DFT results

## ZrWAg [P4/nmm]
PBEsol results
c33: 158.1 GPa
c44: 68.27 GPa
isotropically averaged Drude plasma energy: 4.357 eV
ħω_p,ab: 4.601 eV
Drude plasma frequency for light polarized along c: 3.820 eV
directionally averaged resistivity–mean free path product: 13.02 10⁻¹⁶ Ω m²

## BaNO2Ta [P4mm, tetragonal]
PBEsol results
c33: 152.3 GPa
c44: 105.0 GPa
Voigt-Reuss-Hill Poisson ratio ν_VRH: 0.232
isotropic aggregate V_P: 5.687 km s⁻¹
polycrystalline transverse sound velocity: 3.361 km s⁻¹
θ_D^el: 461.2 K

## Cu3PtSr2 [R-3m, rhombohedral]
HSE06 results
c33: 105.4 GPa
c44: 29.15 GPa
Voigt-Reuss-Hill Poisson ratio ν_VRH: 0.374
isotropic aggregate V_P: 3.309 km s⁻¹
polycrystalline transverse sound velocity: 1.485 km s⁻¹
θ_D^el: 184.2 K

## CsLiOsO4 [I-4]
PBEsol results
c33: 31.35 GPa
c44: 4.02 GPa
Voigt-Reuss-Hill Poisson ratio ν_VRH: 0.318
isotropic aggregate V_P: 2.348 km s⁻¹
polycrystalline transverse sound velocity: 1.214 km s⁻¹
θ_D^el: 146.5 K

## CaNO2Ta [I4/mcm, tetragonal]
PBEsol results
c33: 522.8 GPa
c44: 116.7 GPa
Voigt-Reuss-Hill Poisson ratio ν_VRH: 0.235
isotropic aggregate V_P: 7.018 km s⁻¹
polycrystalline transverse sound velocity: 4.128 km s⁻¹
θ_D^el: 594.7 K

## La2MgN2 [I4/mmm, tetragonal]
PBEsol results
c33: 134.2 GPa
c44: 63.63 GPa
isotropically averaged Drude plasma energy: 3.658 eV
ħω_p,ab: 2.782 eV
Drude plasma frequency for light polarized along c: 4.965 eV
directionally averaged resistivity–mean free path product: 20.13 10⁻¹⁶ Ω m²

## MgSnO3 (magnesium metastannate) [R32, rhombohedral]
r2SCAN results
c33: 285.1 GPa
c44: 87.44 GPa
Voigt-Reuss-Hill Poisson ratio ν_VRH: 0.278
isotropic aggregate V_P: 7.131 km s⁻¹
polycrystalline transverse sound velocity: 3.952 km s⁻¹
θ_D^el: 585.0 K

## HfIn2Zn [P4/mmm, tetragonal]
HSE06 results
c33: 167.5 GPa
c44: 51.41 GPa
Voigt-Reuss-Hill Poisson ratio ν_VRH: 0.262
isotropic aggregate V_P: 4.057 km s⁻¹
polycrystalline transverse sound velocity: 2.305 km s⁻¹
θ_D^el: 281.5 K

## CaLiP [P-6m2, hexagonal]
PBEsol results
c33: 112.7 GPa
c44: 19.39 GPa
Voigt-Reuss-Hill Poisson ratio ν_VRH: 0.234
isotropic aggregate V_P: 6.478 km s⁻¹
polycrystalline transverse sound velocity: 3.818 km s⁻¹
θ_D^el: 469.3 K

## I6VZr [P-31m, trigonal]
LDA results
remark: not the ground state
c33: 51.48 GPa
c44: 6.66 GPa
Voigt-Reuss-Hill Poisson ratio ν_VRH: 0.248

## GaOsSr2 [R3m, rhombohedral]
PBEsol results
c33: 22.30 GPa
c44: 3.64 GPa
isotropically averaged Drude plasma energy: 3.253 eV
ħω_p,ab: 3.277 eV
Drude plasma frequency for light polarized along c: 3.205 eV
directionally averaged resistivity–mean free path product: 19.86 10⁻¹⁶ Ω m²

## BaLaCu2Ge2 [P-3m1]
PBEsol results
c33: 86.63 GPa
c44: 30.23 GPa
isotropically averaged Drude plasma energy: 3.256 eV
ħω_p,ab: 3.862 eV
Drude plasma frequency for light polarized along c: 1.405 eV
directionally averaged resistivity–mean free path product: 22.19 10⁻¹⁶ Ω m²

## Mo3NbTa2 [P4/mmm, tetragonal]
PBEsol results
c33: 417.6 GPa
c44: 72.45 GPa
isotropically averaged Drude plasma energy: 7.928 eV
ħω_p,ab: 8.112 eV
Drude plasma frequency for light polarized along c: 7.548 eV
directionally averaged resistivity–mean free path product: 6.856 10⁻¹⁶ Ω m²

## SrYGa [I4/mmm]
PBEsol results
c33: 67.92 GPa
c44: 16.07 GPa
Voigt-Reuss-Hill Poisson ratio ν_VRH: 0.248
isotropic aggregate V_P: 3.767 km s⁻¹
polycrystalline transverse sound velocity: 2.180 km s⁻¹
θ_D^el: 230.0 K

## AlNi2Sc [P6_3/mmc, hexagonal]
PBEsol results
c33: 181.0 GPa
c44: 46.31 GPa
Voigt-Reuss-Hill Poisson ratio ν_VRH: 0.338
isotropic aggregate V_P: 5.912 km s⁻¹
polycrystalline transverse sound velocity: 2.922 km s⁻¹
θ_D^el: 403.9 K

## Cl6INa [R-3, rhombohedral]
PBEsol results
c33: 22.54 GPa
c44: 6.26 GPa
Voigt-Reuss-Hill Poisson ratio ν_VRH: 0.298
isotropic aggregate V_P: 2.642 km s⁻¹
polycrystalline transverse sound velocity: 1.418 km s⁻¹
θ_D^el: 156.3 K